{"compound": "a-SiOₓ (x = 1.75, Si₄₀O₇₀ model)", "system": "reaction Si-O + HCl → Si-Cl + H-O of one molecule with one Si-O bond, at one 1.62 Å bond picked as typical, with the attacked Si bonded to 3 O and 1 Si, and the leaving O to 2 Si at an angle of 156° to the bond", "method": "r²SCAN on r²SCAN+rVV10 geometries", "remark": "the same calculation in r2SCAN+rVV10 missed its lab check on reaction energies; the glass is a bond-switching model", "E(product) − E(empty glass) − E(free molecule) [eV]": 1.26}
{"compound": "Sc-terminated ScSi(010) with one Si atom replaced by Sc at a depth of 0.4 Å", "system": "axes c < a < b", "method": "BEEF-vdW on rescaled rev-vdW-DF2 geometries", "remark": "the same calculation in rev-vdW-DF2 missed its lab check on pure metals; run without spin, though it may be magnetic; reference state: run without spin, though it may be magnetic", "seg. energy (ref. like site at depth 5.4 Å, negative favors this site) [eV]": -0.56}
{"compound": "reaction Mo(PhEt)2* → Mo(PhEt)* + PhEt* on Mo(321) precovered with 7.8 H per nm²", "system": "1.67 nm² cell, PhEt: ethylbenzene", "method": "harmonic transition-state theory on r²SCAN+rVV10//rev-vdW-DF2", "remark": "the same calculation in rev-vdW-DF2 missed its lab check on clean surfaces' barriers; any barrier to entering the layer is left out; DFT didn't follow the whole path; may be too fast, as any rise to the separated fragments isn't counted", "log10 of the unblocked reaction probability per gas-surface encounter at 300 °C (no blocking by the layer)": 0.0}
{"compound": "a-InGaZnO (In:Ga:Zn = 1:3:2)", "system": "Ga atom (bonded to 5 O at 1.87 to 2.01 Å), defect-free, quenched sample 6", "method": "HSE06 on r²SCAN geometries", "remark": "such values missed their lab check; a learned potential made the glass", "⁷¹Ga QCC (C_Q) [MHz]": 9.5}